First-principles data

Si2H6* on Co/Si-terminated CoSi(100) precovered with 3.4 CO/nm², slab cell with a surface area of 1.17 nm²
functional: RPBE//rev-vdW-DF2
remark: the same calculation in rev-vdW-DF2 missed its lab check on clean surfaces; it may split as it lands
binding energy to the surface (negative if bound): -1.27 eV

amorphous GaZnO_x (Ga/Zn = 5/1), O atom (bonded to 3 Ga; 3.70 Å from the defect) at interstitial H (charge +1; as a hydroxyl; nearest metals Ga at 2.3 Å, Ga at 2.5 Å, Zn at 2.6 Å, Ga at 2.6 Å and Zn at 3.1 Å)
functional: HSE06 on r2SCAN geometries
remark: such values missed their lab check; a learned potential made the glass
¹⁷O quadrupole coupling C_Q (eQV_zz/h): 5.88 MHz

first transition state for breaking the Si-O bond of Si(OSiH3)(CH3)2-OSiH3 (SiCOH low-k cluster model) with H2F3⁻ in aqueous solution, 3 further explicit waters, etchant at 1 mol/L, associative path; at this point: Si-F forms and 2 H transfers
functional: B3LYP-D4/C-PCM
distance between the central Si and the leaving O: 1.785 Å
magnitude of the imaginary wavenumber: 112 cm^-1
forming Si–F bond distance: 2.178 Å
angle between the incoming and leaving groups at the reaction center: 174 degrees

hexagonal ZnO in P6_3mc, No. 186, wurtzite, (0001)[1-100] shear at a fixed hydrostatic pressure of 4 GPa, other stress components relaxed, stress and strain relative to the hydrostatic state
functional: PBEsol
τ_true at shear strain γ = 21%: 5.82 GPa
τ_true at shear strain γ = 24.5%: 6.39 GPa
τ_true at shear strain γ = 28%: 6.79 GPa
τ_true at shear strain γ = 31.5%: 7.00 GPa
τ_true at shear strain γ = 35%: 6.88 GPa
τ_true at shear strain γ = 38.5%: 6.07 GPa

Sr,W-codoped polar orthorhombic HfO2 (Pca2₁) with 6.25% Sr and 6.25% W on the cation sites, stress-free, Hf28Sr2W2O64 SQS supercell, one configuration
functional: r2SCAN+rVV10
effective number of nearest neighbors of Sr: 6.8
mean bond length of strontium atoms: 2.383 Å
effective number of nearest neighbors of Hf: 6.6
mean bond length of hafnium atoms: 2.129 Å
effective number of nearest neighbors of W: 6.2
mean bond length of tungsten atoms: 1.967 Å

a-In–Ga–Zn–O with cation ratio In:Ga:Zn = 10:1:1, O atom (bonded to 3 In at 2.06 to 2.12 Å) (the higher in coupling of 2 such), pristine structure from quench run 6
functional: r2SCAN with semicore states
remark: such values missed their lab check; a learned potential made the glass
¹⁷O quadrupole coupling C_Q (eQV_zz/h): 4.80 MHz

polar o-phase HfO2 (Pca21, No. 29) with anion-site fractions of 1.56% N and 1.56% H, σ = 0, Hf32O62NH cell, uniform +P → tetragonal → −P switching
functional: r2SCAN+rVV10
average relative displacement of anions and cations on polarization reversal: 0.567 Å
mean effective charge of an anion over its switching displacement: -1.92 e

SiO2 on Si0.75Ge0.25(110) coherently strained to Si, Si dangling bond (backed by three Si, a centre of the Pb family) with P in place of the Si near the interface, at a depth of 0.8 Å in the Si0.75Ge0.25 from interface 2
functional: HSE06
remark: one site in one model; shallow levels aren't counted
stable charge state across the Si0.75Ge0.25 band gap: 0.00 e

wurtzite-type Al0.67Sc0.33N(0001) capacitor with Ti-terminated TiN(111) electrodes at zero bias, 8 cation planes thick, ordered alloy with zigzag chains of the rarer cation, rock-salt TiN strained to fit the film, abrupt single-domain model, polarized from bottom to top, with one added N atom in the top electrode, one per 55 Å², neutral cell
functional: r2SCAN+rVV10
remark: not checked against measurements; the electrode is strained by up to 5.6%
distance from the added N to the nearest Ti after relaxation: 1.90 Å
distance from the added N to the nearest N (after relaxation): 1.30 Å

fluorinated m-HfO2(001) with 7.6 bridging F nm⁻², plus 5.7 nm⁻² O → 2 F replacements, recoil ejection of F from the surface, F recoil perpendicular to and away from the surface, site 2.37 Å below the outermost atom, 3 F–Hf surface bonds, cell area 1.06 nm², 0 K
functional: r2SCAN molecular dynamics
remark: not checked against measurements
est. post-escape outward K.E. of F (recoil energy 16.62 eV): 0.25 eV

the reaction Ni(dmap)2* → Ni(CH3N(CH3)CHCH(CH3)O)(dmap)* + H* on Ni/Si-terminated NiSi(111) precovered with 2.6 H per nm², 1.54 nm² cell, dmap: 1-dimethylamino-2-propoxide
functional: harmonic transition-state theory on r2SCAN+rVV10//rev-vdW-DF2
remark: the same calculation in rev-vdW-DF2 missed its lab check on clean surfaces' barriers; may be too fast, as any rise to the separated fragments isn't counted; further bonds break past the saddle
log10 k_fwd (s⁻¹) at 200 °C: -7.6
log10 k_fwd (s⁻¹) at 300 °C: -3.8
log10 k_fwd (s⁻¹) at 400 °C: -1.1
log₁₀ of the reaction probability per gas-surface collision at 300 °C, without blocking by the layer: 0.0

zinc-blende GaP in F-43m, Zn on Ga's site next to Zn on Ga's site, charge -1, spin 1/2, about C2v symmetry, nucleus: P with 4 Ga at 2.35 to 2.37 Å, 3.84 Å from the atom with the most spin, mean of 4 alike
functional: HSE06
remark: probably depends on the cell's size
atomic spin population (Voronoi partitioning): 0.018 electrons
p-projected spin magnetization within the atom's PAW sphere: 0.012 electrons

Σ7(321)[-111] symmetric tilt GB of CsCl-type RuAl with Mn replacing Ru, solute concentration per unit boundary area: 1.0 nm⁻²
functional: PBEsol
μ(Mn solute): 2.82 μ_B

sinoite (Si2N2O), N–N defect pair (N_O–N_O), charge -1, spin 1/2, about Cs symmetry, nucleus: N with 2 Si at 1.70 Å, part of the defect and with the most spin
functional: DD-PBE0 on HSE06 geometries
remark: this charge is never the stable one
a_iso(¹⁴N): 27.1 MHz
nitrogen-14 anisotropic hyperfine parameter (A∥ − a)/2: 38.7 MHz
quadrupolar coupling constant C_Q for nitrogen-14: 5.56 MHz
atomic spin population (Voronoi partitioning): 0.843 electrons

Si-doped AlSb (F-43m, 2.7×10²⁰ cm⁻³, 1.56% of Sb sites substituted), neutral dopants in a periodic supercell, lattice constants fixed at the undoped r2SCAN+rVV10 values, without SOC
functional: r²SCAN
remark: not checked against measurements
rms hole–defect scattering matrix element of the dopant multiplied by supercell volume Ω, for q = 0.44 Å⁻¹ at 0.16 eV from the valence band maximum: 33 eV Å³

beta-Ga2O3 in C2/m, vacancy of Ga next to interstitial H, on the Ga site with 4 O neighbours at a mean 1.84 Å, net spin 2 μB at charge 0 and 1 μB at charge -1, in a metastable form at charge 0
functional: HSE06 + one-dimensional multiphonon theory
remark: one charge is never the lowest (negative U); the spin is unsure; the carrier changes its orbital on the way; the host also self-traps holes; from an extrapolated curve; near or past the s-wave limit, so it only shows fast capture; such values missed their lab check badly, and real capture can be far faster
hole capture cross-section σ_p at 300 K via direct multiphonon emission, defect charge q = -1 before capture: 7e-14 cm²
hole capture cross-section σ_p at 150 K via direct multiphonon emission, defect charge q = -1 before capture: 1.6e-13 cm²
hole capture cross-section σ_p at 450 K via direct multiphonon emission, defect charge q = -1 before capture: 4.1e-14 cm²
direct multiphonon rate coefficient for hole capture at T = 300 K into the defect with initial charge q = -1: 4.2e-07 cm³/s
E_a of the hole-capture cross-section σ_p(T) around 300 K (initial charge state q = -1): -0.03 eV